When LaIr₂GeP (Cmme, orthorhombic) is calculated with r2SCAN, the lattice parameter a is 5.903 Å, the lattice constant b is 5.908 Å and the c-axis length is 10.12 Å.